Calculated properties

the reaction cyclo[CH(SiCl)CHCHCHCH]* → (Cp)* + SiCl* on Si-terminated Mo5Si3(110); rev-vdW-DF2; Si–C distance in the transition state, breaking bond 2.76 Å; transition-state imaginary-mode wavenumber with immobile slab atoms, sign dropped 136 cm^-1; net charge on the adsorbate at the saddle point (Bader partitioning) -1.11 e; zero-point energy correction to the forward activation energy -0.05 eV
fragmentation of the Si(CH3)2(OC(CH3)(CHC(CH3)(O))) adsorbate into surface-bound Si(CH3)(OC(CH3)(CHC(CH3)(O))) and CH3 species on the copper (111) surface; rev-vdW-DF2; Si–C distance in the transition state, breaking bond 2.78 Å; transition-state imaginary-mode wavenumber with immobile slab atoms, sign dropped 121 cm^-1; net charge on the adsorbate at the saddle point (Bader partitioning) -0.10 e; zero-point energy correction to the forward activation energy -0.08 eV